First-principles data

Q: What does SOGGA11 give for the Zn_As defect in orthorhombic Sr5BiAs2 [Fmmm] (1 in 8)?
A: The N(E) within ~0.4 eV of EF is 0.400 states/eV per atom.

Task: estimate the HSE12+SOC result for Pd substituting for Si in TiSi2 [P3212] (1 in 18).
Answer: N(E) within ~0.4 eV of EF 0.332 states/eV per atom

Q: What does rev-vdW-DF2 give for the As_S defect in trigonal TaPt2SSe5 [P3m1] (1 in 4)?
A: The N(E) within ~0.4 eV of EF is 0.297 states/eV per atom.

Task: estimate the r²SCAN+D3(BJ) result for hexagonal ZrTe2 [P63mc].
Answer: N(E) within ~0.4 eV of EF 0.237 states/eV per atom

Task: estimate the DFT-PBEsol result for the neutral Si_Ru defect in tetragonal CaRuIrSi2 [I-4m2] (25-atom cell).
Answer: N(E) within ~0.4 eV of EF 0.421 states/eV per atom

Q: What does DFT-PBEsol give for the Ti_V defect in rhombohedral Sc3VRu4 [R-3m] (1 in 4)?
A: The N(E) within ~0.4 eV of EF is 0.672 states/eV per atom.

Task: estimate the WC result for monoclinic Ag7Sn3 [C2/m].
Answer: N(E) within ~0.4 eV of EF 0.319 states/eV per atom

Task: estimate the AM05 result for Pb substituting for In (site 2 of 2) in La9In3N2 [P-3m1] (1 in 6).
Answer: N(E) within ~0.4 eV of EF 0.901 states/eV per atom

Q: What does DFT (LDA) give for orthorhombic Ti7As2S2 [Imm2]?
A: The N(E) within ~0.4 eV of EF is 0.683 states/eV per atom.

Q: What does DFT-PBEsol give for L12 TaRh3 [Pm-3m]?
A: The N(E) within ~0.4 eV of EF is 0.612 states/eV per atom.

Q: What does DFT-HSE06 give for rhombohedral Ca4Mg3 [R-3]?
A: The N(E) within ~0.4 eV of EF is 0.723 states/eV per atom.

Task: estimate the DFT-r2SCAN result for cubic Sc4Os7Ge6 [Im-3m].
Answer: N(E) within ~0.4 eV of EF 0.711 states/eV per atom

Task: estimate the DFT-r2SCAN result for the neutral V_La defect (12-fold site) in monoclinic La2Zn2In3 [P21/m] (28-atom cell).
Answer: N(E) within ~0.4 eV of EF 0.556 states/eV per atom

Task: estimate the rev-vdW-DF2 result for the Mn_W defect (site 3 of 3) in tetragonal ordered W0.875Mo0.125 [P-4m2] (14.3% Mn).
Answer: N(E) within ~0.4 eV of EF 0.661 states/eV per atom, degree of spin polarisation around EF 11.40 %, total spin moment per cell 0.909 Bohr magnetons and max. atomic spin moment ms 1.009 Bohr magnetons

Task: estimate the OFR2 result for the Ca_Y defect (15-fold site) in Mn5Si3-type Y5Si3 (10% Ca).
Answer: N(E) within ~0.4 eV of EF 0.597 states/eV per atom

Q: What does DFT-r2SCAN give for the neutral V_Cu defect (6-fold site) in monoclinic Ca3Cu7Zn2 [C2/m] (36-atom cell)?
A: The N(E) within ~0.4 eV of EF is 0.443 states/eV per atom.

Task: estimate the vdW-DF2 result for tetragonal Y4Mn3Re3Ni2Si8 [I-42m].
Answer: N(E) within ~0.4 eV of EF 0.724 states/eV per atom, degree of spin polarisation around EF -4.59 % and max. atomic spin moment ms 2.264 Bohr magnetons

Q: What does r²SCAN+rVV10 give for tetragonal NiGe [P4/nmm]?
A: The N(E) within ~0.4 eV of EF is 0.319 states/eV per atom.

Task: estimate the BLYP result for Sr2CaAl9 [R-3m].
Answer: N(E) within ~0.4 eV of EF 0.410 states/eV per atom

Q: What does DFT-PBEsol give for trigonal Co6Al5CdSi3 [P31m] (middle pair)?
A: The N(E) within ~0.4 eV of EF is 0.623 states/eV per atom.

Task: estimate the OFR2 result for the neutral V_W defect in hexagonal WTiMo2Te8 [P-6m2] (48-atom cell).
Answer: N(E) within ~0.4 eV of EF 0.390 states/eV per atom

Q: What does DFT (LDA) give for cubic Sc2PtPd [Fm-3m]?
A: The N(E) within ~0.4 eV of EF is 0.700 states/eV per atom.

Task: estimate the DFT-HSE06 result for the Al_Si defect in tetragonal FeSi2 (1 in 36).
Answer: N(E) within ~0.4 eV of EF 0.209 states/eV per atom

Q: What does DFT-r2SCAN give for tetragonal ordered Hf0.5Ti0.5Ag5 [I4/mmm]?
A: The N(E) within ~0.4 eV of EF is 0.550 states/eV per atom and the mixing enthalpy with respect to P4/mmm HfAg5 and P4/mmm TiAg5 is -2.690 meV/atom.

Task: estimate the r²SCAN+SOC result for the neutral V_Mg defect in tetragonal Mg2Hf2Zr [I4/mmm] (25-atom cell).
Answer: N(E) within ~0.4 eV of EF 0.735 states/eV per atom

Q: What does DFT (LDA) give for the Br_N defect (3-fold site) in hexagonal W2N3 (1 in 24)?
A: The N(E) within ~0.4 eV of EF is 0.364 states/eV per atom.

Q: What does DFT-r2SCAN give for orthorhombic La3IrO7 [Cmcm]?
A: The N(E) within ~0.4 eV of EF is 0.219 states/eV per atom, the degree of spin polarisation around EF is -79.57 % and the max. atomic spin moment ms is 0.955 Bohr magnetons.

Task: estimate the DFT-r2SCAN result for Ni16CrIn15 [Fm-3m].
Answer: N(E) within ~0.4 eV of EF 0.483 states/eV per atom, degree of spin polarisation around EF -3.59 % and max. atomic spin moment ms 3.581 Bohr magnetons

Task: estimate the DFT-r2SCAN result for the neutral V_Cu defect in tetragonal Ag3Cu [P4/nmm] (32-atom cell).
Answer: N(E) within ~0.4 eV of EF 0.275 states/eV per atom

Q: What does DFT-PBEsol give for tetragonal PtRh2S4 [I41/amd]?
A: The N(E) within ~0.4 eV of EF is 0.512 states/eV per atom.

Task: estimate the DFT (LDA) result for orthorhombic Cr16Si2Al9 [Fmm2] (far pair).
Answer: N(E) within ~0.4 eV of EF 0.800 states/eV per atom

Task: estimate the DFT-HSE06 result for monoclinic Ti6C2NO3 [C2/m].
Answer: N(E) within ~0.4 eV of EF 0.312 states/eV per atom